Compound & System & Method & Remark & Result \\
\hline
clean Cu(111) & reaction [C4H9S]* + SiH2(NEt2)2 → NEt2* + [C4H9S]SiH2(NEt2) (SiH2(NEt2)2 = bis(diethylamino)silane) at a full inhibitor layer of butanethiol (bound by BuSH → C4H9S* + ½ H2; 6.1 per nm²), less one molecule per cell,, 1.48 nm² periodic slab, gas held at 10 Pa & transition-state theory on optB88-vdW//r²SCAN+rVV10 & not checked against measurements; from a constrained structure, not a true saddle; the final products' energy is unknown; with estimated vibrations & log10 of the net rate per site in s⁻¹ at 150 °C, ignoring competing reactions -39.4; log10 of the net rate per site in s⁻¹ at 250 °C, ignoring competing reactions -32.4; log10 of the net rate per site in s⁻¹ at 350 °C, ignoring competing reactions -27.6 \\
TiN (100), bare & reaction [C11H19O2]* + Ru(EtCp)2 → EtCp* + [C11H19O2]Ru(EtCp)* (Ru(EtCp)2 = bis(ethylcyclopentadienyl)ruthenium) at a full inhibitor layer of 2,2,6,6-tetramethyl-3,5-heptanedione (enol) (bound by Hthd → C11H19O2* + ½ H2; 1.7 per nm²), less one molecule per cell,, supercell area of 1.78 nm² & optB88-vdW//r²SCAN+rVV10 & not checked against measurements; from a constrained structure, not a true saddle; its electronic state is in doubt & ΔETS (vs. separated reactants) 3.98 eV; reaction barrier from the adsorbed state 5.54 eV \\
methyl-terminated amorphous SiO2 with residual OH (2.8 Si-CH3 and 1.4 OH per nm²), a model of SiOCH & reaction O-H* + Ru(EtCp)2 → O-Ru(EtCp)* + EtCpH (Ru(EtCp)2 = bis(ethylcyclopentadienyl)ruthenium) at a full inhibitor layer of (3-aminopropyl)triethoxysilane (bound by APTES + H* → SiC7H18NO2* + C2H6O; 0.7 per nm²), 1.45 nm² periodic slab, gas held at 10 Pa & transition-state theory on ωB97M-V//r²SCAN+rVV10 & not checked against measurements; one patch of a glass that a learned potential made; the slab may have a lower form; with estimated vibrations & log10 of the net rate per site in s⁻¹ at 150 °C, ignoring competing reactions -26.8; log10 of the net rate per site in s⁻¹ at 250 °C, ignoring competing reactions -21.3; log10 of the net rate per site in s⁻¹ at 350 °C, ignoring competing reactions -18.0 \\
clean Ru(0001) & reaction Cu(hfac)2 → C10HCuF12O4* + H* (by C-H scission; Cu(hfac)2 = bis(hexafluoroacetylacetonato)copper), 1.57 nm² periodic slab, gas held at 10 Pa & transition-state theory on r²SCAN+rVV10 & this method missed its lab check on sticking probabilities; assumes that the H is carried off; crowded by its periodic images; the adsorbed molecule has a nearly broken bond & log10 of the net rate per site in s⁻¹ at 150 °C, ignoring competing reactions -3.6; log10 of the net rate per site in s⁻¹ at 250 °C, ignoring competing reactions -0.3; log10 of the net rate per site in s⁻¹ at 350 °C, ignoring competing reactions 1.9; log10 of the net rate per site in s⁻¹ at 450 °C, ignoring competing reactions 3.4 \\
clean Ir(111) & reaction HfCl4 → HfCl3* + Cl* at a full inhibitor layer of aniline (bound by aniline → aniline*; 1.3 per nm²), 1.59 nm² periodic slab, gas held at 10 Pa & transition-state theory on r²SCAN+rVV10 & not checked against measurements; with estimated vibrations & Arrhenius activation energy of the surface reaction starting from the adsorbed state at 250 °C 0.58 eV; log10 of the forward prefactor in s⁻¹ at 250 °C, with the adsorbed state as the initial state 13.1; base-10 logarithm of the unimolecular rate constant from the adsorbed state in s⁻¹ at 250 °C 7.5; decadic logarithm of the reverse reaction rate constant, k in s⁻¹, at 250 °C 8.2; log10 of the forward rate per site in s⁻¹ at 250 °C, ignoring the reverse reaction 4.1 \\
clean (001) surface of C54-type TiSi2 & reaction Ru(EtCp)(dmpd) → C14H19Ru* + H* (by C-H scission; Ru(EtCp)(dmpd) = (2,4-dimethylpentadienyl)(ethylcyclopentadienyl)ruthenium), supercell area of 1.57 nm² & RPBE//r²SCAN+rVV10 & not checked against measurements; other bonds change too; the slab has a lower form & E(adsorbed products) − E(separated reactants), with the surface annealed -0.87 eV \\
bare Mo(110) & reaction [C7H15F3NSi]* + MoCl5 → Cl* + [C7H15F3NSi]MoCl4* at a full inhibitor layer of (dimethylamino)dimethyl(3,3,3-trifluoropropyl)silane (bound by SiMe2(C2H4CF3)(NMe2) → SiC7H15NF3* + ½ H2; 2.0 per nm²), 1.54 nm² cell & r²SCAN+rVV10 & not checked against measurements & reaction energy before product desorption, relative to the separated reactants -4.85 eV \\
wurtzite CoO(0001) with 5.7 bridging OH per nm² (a model of native cobalt oxide) & MoO2Cl2 adsorbed on a full inhibitor layer of butylphosphonic acid (bound by BuPO3H2 → PC4H10O3* + H*; 2.8 per nm²), 1.40 nm² periodic slab, gas held at 10 Pa & transition-state theory on rev-vdW-DF2//r²SCAN+rVV10 & not checked against measurements; this method nearly closes the oxide's gap; with estimated vibrations & common logarithm of the fraction of sites occupied by the intact molecule at equilibrium at 400 °C, disregarding reactions -8.0 \\
hydroxylated monoclinic ZrO2(-111), with 4.5 bridging OH per nm², carrying the product of O-H* + Ru(EtCp)(dmpd) → O-Ru(EtCp)* + Hdmpd & reaction Ru(EtCp)* + H2 → RuH(EtCp)* + H* (with that H on an atom that held the fragment), 1.33 nm² cell, gas at 10 Pa & transition-state theory on ωB97M-V//r²SCAN+rVV10 & not checked against measurements; a barrierless path may exist; includes a rearrangement of the surface; the adsorbed and transition states count from slightly different forms of the surface; the reference surface relaxed to a lower form; the surface rearranged as it relaxed; with estimated vibrations & Arrhenius activation energy of the surface reaction starting from the adsorbed state at 250 °C 0.44 eV; base-10 logarithm of the unimolecular rate constant from the adsorbed state in s⁻¹ at 250 °C 7.8; log10 of the forward rate per site in s⁻¹ at 250 °C, ignoring the reverse reaction -1.4 \\
a-Al2O3 (7.2 OH/nm²) & reaction O-H* + InMe3 → O-InMe2* + CH4 (InMe3 = trimethylindium) at a full inhibitor layer of (dimethylamino)trimethylsilane (bound by SiMe3(NMe2) + H* → SiC3H9* + C2H7N; 2.7 per nm²), less one molecule per cell,, 1.11 nm² periodic slab, gas held at 10 Pa & transition-state theory on HSE06-D3(BJ)//r²SCAN+rVV10 & not checked against measurements; one patch of a glass that a learned potential made; the slab has a lower form; with estimated vibrations & log10 of the net rate per site in s⁻¹ at 150 °C, ignoring competing reactions 2.5; log10 of the net rate per site in s⁻¹ at 250 °C, ignoring competing reactions 1.8; log10 of the net rate per site in s⁻¹ at 350 °C, ignoring competing reactions 1.1 \\
clean W(110) & reaction C9H13O3Si* + H2O → SiPh(OMe)3 + OH* at a full inhibitor layer of trimethoxy(phenyl)silane (bound by SiPh(OMe)3 → SiC9H13O3* + ½ H2; 1.3 per nm²), 1.48 nm² periodic slab, gas held at 10 Pa & transition-state theory on optB88-vdW//r²SCAN+rVV10 & r2SCAN+rVV10 missed its lab check on layers' densities and losses; some of the layer's molecules broke further as it was packed & kB T² d ln k_des/dT for the gaseous product at 250 °C 3.01 eV; log10 of the rate coefficient for desorption of the gaseous product in s⁻¹ at 250 °C -6.6 \\
AlN(0001), with NH2 on three in four of the top Al atoms and NH3 on the rest, carrying the product of Mo(MeCp)(CO)2(NO) → Mo(MeCp)(CO)(NO)* + CO & reaction Mo(MeCp)(CO)(NO)* + H2 → Mo(MeCp)(CO)(NO)(H2) (which leaves the surface), supercell area of 1.00 nm² & rev-vdW-DF2//r²SCAN+rVV10 & not checked against measurements; the polar slab has an unscreened field & reaction barrier from the adsorbed state 0.84 eV; ΔETS (vs. separated reactants) 0.74 eV; reaction energy before product desorption, relative to the separated reactants -0.03 eV; overall energy change of reaction from isolated reactants to isolated products 0.48 eV; desorption energy of the gaseous by-product 0.51 eV \\
La2O3(0001) (hexagonal, hydroxylated, 10.0 OH/nm²) & reaction Ru(EtCp)2 → Ru(EtCp)* + EtCp* (Ru(EtCp)2 = bis(ethylcyclopentadienyl)ruthenium), 1.20 nm² periodic slab, gas held at 10 Pa & transition-state theory on rev-vdW-DF2//r²SCAN+rVV10 & this method missed its lab check on sticking probabilities; crowded by its periodic images; the product can fall back, so it assumes a further step that takes 1 s; the saddle covers only part of the step; the slab has a lower form; the surface has many forms, and lower ones may exist; with estimated vibrations & log10 of the net rate per site in s⁻¹ at 150 °C, ignoring competing reactions -31.2; log10 of the net rate per site in s⁻¹ at 250 °C, ignoring competing reactions -28.0; log10 of the net rate per site in s⁻¹ at 350 °C, ignoring competing reactions -25.9; log10 of the net rate per site in s⁻¹ at 450 °C, ignoring competing reactions -24.3 \\
bare c-TaN(100) (distorted) & reaction Ru(EtCp)2 → C14H17Ru* + H* (by C-H scission, with the H going to the surface's N; Ru(EtCp)2 = bis(ethylcyclopentadienyl)ruthenium), 1.54 nm² periodic slab, gas held at 10 Pa & transition-state theory on rev-vdW-DF2//r²SCAN+rVV10 & this method missed its lab check on sticking probabilities; a structure isn't fully relaxed; its electronic state is in doubt; the ideal slab's distortion is peculiar to this cell; the product can fall back, so it assumes a further step that takes 1 s; with estimated vibrations & log10 of the net rate per site in s⁻¹ at 150 °C, ignoring competing reactions -15.0; log10 of the net rate per site in s⁻¹ at 250 °C, ignoring competing reactions -14.7; log10 of the net rate per site in s⁻¹ at 350 °C, ignoring competing reactions -14.5; log10 of the net rate per site in s⁻¹ at 450 °C, ignoring competing reactions -14.3 \\
amorphous MoO3 with 4.1 OH per nm² (a model of molybdenum's native oxide), carrying the product of O-H* + Ru(tmm)(CO)3 → O-Ru(CO)3(tmm·H)* & reaction Ru(CO)3(tmm·H)* + H2 → RuH(CO)3(tmm·H)* + H* (with that H on an atom that held the fragment), 1.46 nm² periodic slab, gas held at 10 Pa & transition-state theory on rev-vdW-DF2//r²SCAN+rVV10 & not checked against measurements; a lower path may exist; one patch of a glass that a learned potential made; the path was followed in a higher electronic state; with estimated vibrations & base-10 logarithm of the unimolecular rate constant from the adsorbed state in s⁻¹ at 250 °C -7.3 \\
chlorinated monoclinic HfO2(-111) surface with 2.3 terminal and 6.9 bridging Cl atoms per nm² & reaction Cl* + HfCp(NMe2)3 → NMe2* + Hf(C5H5)Cl(NMe2)2 (HfCp(NMe2)3 = (cyclopentadienyl)tris(dimethylamido)hafnium), supercell area of 1.31 nm² & rev-vdW-DF2//r²SCAN+rVV10 & r2SCAN+rVV10 missed its lab check on barriers; includes the strain of a crowded layer & reaction barrier from the adsorbed state 1.88 eV; ΔETS (vs. separated reactants) 1.22 eV \\
NH2/NH-terminated amorphous Si3N4 (4.3 NH2/nm², 4.3 NH/nm²) & reaction N-H* + Ru(tmm)(CO)3 → N-Ru(CO)3(tmm·H)* (Ru(tmm)(CO)3 = tricarbonyl(trimethylenemethane)ruthenium) at a full inhibitor layer of 1,2-ethanedithiol (bound by ethanedithiol + NH2* → C2H5S2* + NH3; 3.4 per nm²), less one molecule per cell,, supercell area of 1.16 nm² & r²SCAN+rVV10 & not checked against measurements; from a constrained structure, not a true saddle; its edge-sharing tetrahedra may be unusually reactive; one patch of a glass that a learned potential made; the reference layer relaxed to a lower form; the slab has a lower form; the true top may be higher & ΔETS (vs. separated reactants) 0.56 eV; change in transition-state energy due to the inhibitor (inhibited − uninhibited, most favorable site on each) 0.19 eV \\
native-oxide model for ruthenium consisting of a disordered RuO2 layer on Ru(0001) with 3.8 OH per square nanometre & reaction Mo(NtBu)2(NMe2)2 → Mo(NtBu)2(NMe2)* + NMe2* (Mo(NtBu)2(NMe2)2 = bis(tert-butylimido)bis(dimethylamido)molybdenum), supercell area of 1.57 nm² & RPBE//r²SCAN+rVV10 & r2SCAN+rVV10 missed its lab check on barriers; includes a change of the surface's moments; its electronic state is in doubt; one patch of a glass that a learned potential made & reaction barrier from the adsorbed state 2.32 eV \\
a-TiO2 (4.1 OH/nm²) & reaction Mo(C6H6)2 → Mo(C6H6)* + C6H6, 1.46 nm² periodic slab, gas held at 10 Pa & transition-state theory on HSE06-D3(BJ)//r²SCAN+rVV10 & not checked against measurements; its electronic state is in doubt; one patch of a glass that a learned potential made & kB T² d ln k_des/dT for the gaseous product at 250 °C 0.61 eV; log10 of the rate coefficient for desorption of the gaseous product in s⁻¹ at 250 °C 10.3 \\
wurtzite ZnO(0001) surface hydroxylated with 5.6 OH/nm² at bridging sites & MoCl5 adsorbed on a full inhibitor layer of aniline (bound by aniline + OH* → C6H6N* + H2O; 4.9 per nm²), less one molecule per cell,, supercell area of 1.44 nm² & transition-state theory on optB88-vdW//r²SCAN+rVV10 & not checked against measurements; the adsorbed precursor is ionized, so this holds only at about one per cell; the polar slab has an unscreened field; with estimated vibrations & Arrhenius activation energy for molecular desorption (400 °C) 0.96 eV; log10 of the molecular desorption rate constant in s⁻¹ at 250 °C 7.2; log10 of the molecular desorption rate constant in s⁻¹ at 400 °C 9.3; log10 of the molecular desorption rate constant in s⁻¹ at 550 °C 10.6 \\
Si(100)-(2×1), with one OH and one H on each dimer, and every OH on the same side of the row & bis(cyclopentadienyl)ruthenium adsorbed, 1.18 nm² cell, gas at 10 Pa & transition-state theory on rev-vdW-DF2//r²SCAN+rVV10 & not checked against measurements & common logarithm of the fraction of sites occupied by the intact molecule at equilibrium at 250 °C, disregarding reactions -6.1 \\
bare WC(0001) with W termination & reaction Ru(dmbd)(CO)3 → Ru(dmbd)(CO)2* + CO* (Ru(dmbd)(CO)3 = tricarbonyl(2,3-dimethylbutadiene)ruthenium), 0.88 nm² periodic slab, gas held at 10 Pa & transition-state theory on optB88-vdW//r²SCAN+rVV10 & r2SCAN+rVV10 missed its lab check on sticking probabilities; a lower path may exist; other bonds change too & base-10 logarithm of the unimolecular rate constant from the adsorbed state in s⁻¹ at 250 °C 6.7 \\
amorphous WO3 with 4.1 OH per nm² (a model of tungsten's native oxide), carrying the product of Mo(C6H6)2 → Mo(C6H6)* + C6H6 & reaction Mo(C6H6)* + H2 → MoH(C6H6)* + H* (with that H on an atom that held the fragment), supercell area of 1.46 nm² & r²SCAN+rVV10 & not checked against measurements; one patch of a glass that a learned potential made; the precursor's own reaction is doubtful & reaction energy before product desorption, relative to the separated reactants 0.47 eV \\
amorphous Ta2O5 with 4.7 OH per nm², carrying the product of O-H* + Mo(C6H6)2 → O-Mo(C6H6)(C6H6·H)* & reaction Mo(C6H6)(C6H6·H)* + H2 → Mo(C6H6·H)(H2)* + C6H6 (with the co-reactant's H-H bond parted), 1.27 nm² cell & HSE06-D3(BJ)//r²SCAN+rVV10 & not checked against measurements; a lower path may exist; from a constrained structure, not a true saddle; one patch of a glass that a learned potential made; the slab has a lower form & reaction barrier from the adsorbed state 0.95 eV; ΔETS (vs. separated reactants) 0.85 eV \\
H/Ge(100)-(2×1) at one H per dimer atom & aniline adsorbed, 1.28 nm² periodic slab, gas held at 10 Pa & transition-state theory on optB88-vdW//r²SCAN+rVV10 & not checked against measurements & common logarithm of the fraction of sites occupied by the intact molecule at equilibrium at 250 °C, disregarding reactions -8.1 \\